[r2SCAN+rVV10] clean (10-10) surface of AlN, Cl atom (bonded to Al of the surface) of reacted SiMe3Cl (split into C3H9Si (on Al and N) and Cl (on Al)), θ = 1.08 nm⁻² (remark: other products may be lower): bond length between adsorbate Cl and surface Al = 2.16 Å, vertical distance above the highest heavy atom of the adsorbate-free surface = 2.1 Å